Simulation summary

C_Si at the Σ11 (113)[1-10] symmetric tilt grain boundary in CaF2-type NiSi2, site of lowest segregation energy, one solute atom per 0.72 nm²; r²SCAN; minimum C-Si distance from the solute 1.82 Å; minimum C-Ni distance from the solute 2.05 Å; Bader charge of the C solute -1.94 e; C solute Voronoi volume 10.5 Å3
interstitial C at the coincidence interface of tetragonal MoSi2(110) with two sheets of graphene, most stable site, one solute atom per 0.71 nm², matched at 4:13 surface cells, rotated by 13.9°, graphene strained by 2.1% and 1.8%; r²SCAN+rVV10 (remark: an idealized interface, with no sites tried inside the graphene); minimum C-Si distance from the solute 1.77 Å; minimum C-Mo distance from the solute 2.33 Å; Bader charge of the C solute -2.26 e; Hirshfeld magnetic moment on the C solute atom 0.00 μB; C solute Voronoi volume 12.7 Å3
interstitial C at the coincidence interface of Al3Sc(111) with Si-terminated 3C-SiC(111), optimal segregation site, A = 1.16 nm² per solute, coincidence lattice of 4:13 surface meshes, azimuthal rotation 13.9°, SiC strained by 4.1% and 4.1%; r²SCAN (remark: an idealized interface, with no sites tried inside the SiC); minimum C-Si distance from the solute 1.82 Å; minimum C-Al distance from the solute 1.89 Å; Bader charge of the C solute -2.94 e; C solute Voronoi volume 11.2 Å3
interstitial carbon at the coincidence-lattice interface between Si-terminated NiSi2(111) and Si-terminated 3C-SiC(111), optimal segregation site, A = 1.13 nm² per solute, coincidence lattice of 9:13 surface meshes, azimuthal rotation 13.9°, SiC strained by 2.9% and 2.9%; r²SCAN (remark: an idealized interface, with no sites tried inside the SiC); minimum C-Si distance from the solute 1.81 Å; minimum C-Ni distance from the solute 2.04 Å; Hirshfeld magnetic moment on the C solute atom 0.00 μB; C solute Voronoi volume 10.1 Å3
interstitial C at the coincidence interface of C54 TiSi2(001) with Ru(0001), most stable site, one solute atom per 0.79 nm², matched at 1:3 surface cells, rotated by 29.9°, Ru strained by 2% and 1.4%, with a the shortest axis and c the longest; r²SCAN (remark: an idealized interface, with no sites tried inside the Ru); minimum C-Si distance from the solute 1.93 Å; minimum C-Ti distance from the solute 2.50 Å; Bader charge of the C solute -2.69 e; C solute Voronoi volume 9.0 Å3
interstitial C segregated to the tetragonal WSi2(110)/TiN(111) interface with N termination of the TiN, optimal segregation site, A = 0.71 nm² per solute, coincidence lattice of 4:9 surface meshes, azimuthal rotation 0.2°, TiN strained by 1.2% and 0.4%; r²SCAN (remark: an idealized interface, with no sites tried inside the TiN); minimum C-Si distance from the solute 1.84 Å; minimum C-W distance from the solute 2.32 Å; Bader charge of the C solute -2.41 e; C solute Voronoi volume 11.3 Å3
interstitial C at the coincidence interface of tetragonal MoSi2(110) with N-terminated wurtzite AlN(000-1), optimal segregation site, A = 0.71 nm² per solute, coincidence lattice of 4:9 surface meshes, azimuthal rotation 0.1°, AlN strained by -2.8% and -3.1%; r²SCAN (remark: an idealized interface, with no sites tried inside the AlN); minimum C-Si distance from the solute 2.01 Å; minimum C-Mo distance from the solute 2.57 Å; Bader charge of the C solute -2.37 e; C solute Voronoi volume 12.0 Å3
interstitial C at the Σ3 (112)[1-10] symmetric tilt grain boundary in fluorite CoSi2, site of lowest segregation energy, one solute atom per 1.04 nm²; r²SCAN; minimum C-Si distance from the solute 1.84 Å; minimum C-Co distance from the solute 1.91 Å; Bader charge of the C solute -2.68 e; C solute Voronoi volume 9.9 Å3
interstitial C segregated to the tetragonal MoSi2(110)/TiN(111) interface with N termination of the TiN, optimal segregation site, A = 0.71 nm² per solute, coincidence lattice of 4:9 surface meshes, azimuthal rotation 0.1°, TiN strained by 0.9% and 0.6%; r²SCAN (remark: an idealized interface, with no sites tried inside the TiN); minimum C-Si distance from the solute 1.83 Å; minimum C-Mo distance from the solute 2.45 Å; Bader charge of the C solute -2.54 e; C solute Voronoi volume 10.9 Å3
substitutional C on Si sites at the (114)[1-10] symmetric tilt grain boundary of C11b-WSi2, site of lowest segregation energy, one solute atom per 0.82 nm²; r²SCAN; minimum C-Si distance from the solute 1.82 Å; minimum C-W distance from the solute 2.06 Å; Bader charge of the C solute -1.70 e; C solute Voronoi volume 11.4 Å3
C substituting for Si at the coincidence interface of tetragonal MoSi2(110) with Si-terminated 3C-SiC(111), optimal segregation site, A = 0.71 nm² per solute, coincidence lattice of 4:9 surface meshes, azimuthal rotation 0.1°, SiC strained by -2% and -2.3%; r²SCAN (remark: an idealized interface, with no sites tried inside the SiC; a lower, rearranged form isn't counted); minimum C-Si distance from the solute 1.82 Å; minimum C-Mo distance from the solute 2.16 Å; Bader charge of the C solute -2.11 e; Hirshfeld magnetic moment on the C solute atom 0.00 μB; C solute Voronoi volume 13.4 Å3
interstitial carbon at the (131) twin boundary in C54 TiSi2, most stable site, one solute atom per 0.73 nm², with a the shortest axis and c the longest; r²SCAN; minimum C-Si distance from the solute 1.85 Å; minimum C-Ti distance from the solute 2.03 Å; Bader charge of the C solute -2.72 e; C solute Voronoi volume 8.4 Å3